non-crystalline InGaZnO₄, In atom (bonded to 5 O; to 6 O without the defect; 2.75 Å from the defect) at an O vacancy holding one H (charge -1; as H on metal; the missing O was bonded to 1 In and 3 Ga; nearest metals Ga at 2.0 Å, Ga at 2.2 Å, Ga at 2.5 Å, In at 2.5 Å and In at 2.9 Å) | HSE06 on r2SCAN geometries (remark: such values missed their lab check, which had only other elements; a learned potential made the glass; metals trap two of the electrons, and in HSE06 such forms are almost never as stable as charge +1) | C_Q (e²qQ/h) of ¹¹⁵In 323 MHz